Simulation summary

- TaRh2 (Cmmm), +1.6% biaxial strain in the (001) plane: DFT-PBEsol lowest optical phonon at the zone centre (negative if imaginary) 90.57 cm⁻¹
- B2 C8 Hg1 N8 (P-3m1): PET-MAD-S 1.6+D3(BJ) (machine-learned potential) lowest optical phonon at the zone centre (negative if imaginary) 41.55 cm⁻¹
- vanadium pentafluoride (P4/n), under 3 GPa: r2SCAN+D3(BJ) lowest optical phonon at the zone centre (negative if imaginary) 96.91 cm⁻¹
- Al1 Ga2 N1 P2 (I-4m2): DFT-PBEsol lowest optical phonon at the zone centre (negative if imaginary) 107.1 cm⁻¹